Si-O cleavage by aqueous HF/H₃PO₄ in a Si(OSiH₃)₃-OH cluster representing SiO₂ (3 further explicit waters, etchant at 1 mol/L, its parts already together, associative path) was studied in ωB97M-V/SMD//B3LYP-D4 (remark: this method missed its lab check), where its Gibbs free energy change from the separated reactants to the product complex at 25 °C equals 21.9 kJ mol⁻¹. Within HISS, As on O's site in β-Ga2O3 [C2/m] (on the O site with 4 Ga neighbours at a mean 2.01 Å, net spin 1 μB at charge +4 and 0 μB at charge +3) (remark: it has rearranged away from the named sites; one charge is never the lowest (negative U); an unsure charge correction; one vibration describes it poorly; such barriers missed their lab check, and real ones can be far lower) is found to have a classical barrier to electron trapping by the defect in charge state +4, from configuration-coordinate curves of 0.92 eV and a Marcus electron-capture barrier, q = +4 of 0.28 eV. Cr at an interstitial site in c-BP was studied in DD-RSH-CAM (remark: a lower state may be missing; less sure for a partly filled d or f shell; a charge may not be stable; this method missed its lab check), where its E(2+/+) - E_VBM equals 0.21 eV, its E_CBM - E(2+/+) equals 1.74 eV, its acceptor ionization energy (0/-) equals 1.95 eV and its E_CBM - E(0/-) equals 0.00 eV. Within harmonic transition-state theory on optB88-vdW//rev-vdW-DF2, the reaction cyclo[CH(O)CHCHCHCHCH]* → C6H6* + O* on Rh(111) (remark: the same calculation in rev-vdW-DF2 missed its lab check on barriers) is found to have a 200 °C forward rate constant, log10(k/s⁻¹) of 5.9, a 300 °C forward rate constant, log10(k/s⁻¹) of 7.2, a 400 °C forward rate constant, log10(k/s⁻¹) of 8.1 and a log₁₀(k_−1/s⁻¹), reverse step, per site with θ = 1 for each reacting adsorbate, T = 300 °C of -1.8. the gas-phase dissociative ionization e⁻ + Sc(NH2)3 → Sc(NH2)2⁺ + NH2 + 2 e⁻ was studied in PBE0-D3(BJ)//ωB97X-D3(BJ) (remark: not checked against measurements), where its thermochemical threshold at 0 K equals 9.96 eV. 5L MoSe₂ (AbA/CaC/AbA/CaC/AbA stacking) (sites lettered from the bottom, anions in capitals) was studied in HSE06 on r2SCAN+rVV10 geometries (remark: not checked against measurements), where its V_2 − V_1 (mean electrostatic potential at each layer's atoms, layers numbered from the bottom) equals 52.9 mV, its V_3 − V_2 (mean electrostatic potential at each layer's atoms, layers numbered from the bottom) equals -44.7 mV, its V_4 − V_3 (mean electrostatic potential at each layer's atoms, layers numbered from the bottom) equals 44.7 mV and its V_5 − V_4 (mean electrostatic potential at each layer's atoms, layers numbered from the bottom) equals -52.9 mV. Ti_Zr at the (0001) I2 stacking fault in Zr [P6₃/mmc] was studied in RPBE on r2SCAN geometries (remark: not checked against measurements), where its segregation energy at the site closest to the fault plane (negative = bound) equals 0.000 eV and its ΔE_seg (most favorable site near the fault, negative = segregation favored) equals -0.022 eV. Bis(ethylbenzene)molybdenum adsorbed on clean (110) surface of molybdenum (1.12 nm² cell) was studied in r2SCAN+rVV10 (remark: crowded by its periodic images; the adsorbed molecule has a nearly broken bond), where its shortest Mo(molecule)–Mo(surface) distance equals 2.65 angstrom, its shortest C–Mo distance between the molecule and the surface (C in the molecule, Mo in the surface) equals 2.14 angstrom, its shortest H–Mo distance between the molecule and the surface (H in the molecule, Mo in the surface) equals 1.89 angstrom, its maximum adsorption-induced Mo–C bond stretching in the molecule equals 86 % and its net charge of the adsorbed molecule by Bader charge analysis equals -1.79 e. Hydrogen atoms inserted at random interstitial positions in Al₃Sc [Pm3̄m] (2.9 per 100 lattice sites, begun on the site that a learned potential chose, atoms at rest, averaged over directions) was studied in r2SCAN + Kubo-Greenwood on PBEsol geometries (remark: not checked against measurements; the interstitials may not be on their most stable site; another site could change it twofold or more), where its residual (zero-temperature) resistivity equals 10.6 μΩ·cm and its residual electrical resistivity normalized by defect concentration equals 3.7 μΩ cm per % of sites. H at an interstitial site in amorphous In-Ga oxide (In:Ga = 2:1 at. ratio) was studied in HSE06 (remark: a learned potential made the glass; not checked against measurements; the RPA puts such levels lower in energy), where its inter-sample SD of the (+1/-1) defect transition level from each charge state's minimum-energy site (non-hydride configurations excluded at q = -1) equals 0.13 eV. Within transition-state theory on r2SCAN+rVV10, the reaction Hf(NMe2)4 → Hf(NMe2)3* + NMe2* (Hf(NMe2)4 = tetrakis(dimethylamido)hafnium) at a full inhibitor layer of 2,2,6,6-tetramethyl-3,5-heptanedione (enol) (bound by Hthd → C11H19O2* + ½ H2; 1.9 per nm²) on clean (0001) surface of ruthenium (1.57 nm² cell, gas at 10 Pa) (remark: not checked against measurements; from a constrained structure, not a true saddle; with estimated vibrations) is found to have a log10 of the attempt frequency for reaction from the adsorbed state in s⁻¹ at 250 °C of 8.6 and a decadic logarithm of the rate coefficient in s⁻¹ for reaction out of the adsorbed state at 250 °C of -36.8. Within ωB97M-V//ωB97X-D3(BJ), the gas-phase dissociative electron attachment e⁻ + pyrrole → C4H4N⁻ (SMILES C1=C[N]C=C1) + H (remark: not checked against measurements) is found to have a thermochemical threshold at 0 K of 1.94 eV.